formula, space group, case, method, remark, "lowest resonant phonon-scattering frequency (sharp or broad, from the scattering phase shifts) [THz]"
corundum (alumina), -, "Ta_Al, charge +2", r2SCAN + T-matrix, not checked against measurements; the defect's scattering is probably a little low; a charged defect's resonance can depend on the cell's size, 3.6
wurtzite aluminum nitride, -, "O_N, charge -1, O relaxed off the site", r2SCAN + T-matrix, not checked against measurements; the defect's scattering is probably a little low; a charged defect's resonance can depend on the cell's size, 2.6
diamond cubic Si, Fd-3m, "interstitial V, charge +2, 3 unpaired electrons", r2SCAN + T-matrix, not checked against measurements; leaves out scattering by the defect's spin or reorientation, 6.5
cubic diamond (carbon), -, "Fe_i, charge +1, 1 unpaired electron", HSE06 (partly with r2SCAN force constants) + T-matrix, "not checked against measurements; leaves out scattering by the defect's spin or reorientation; from a small supercell, whose images affect the defect strongly", 5.6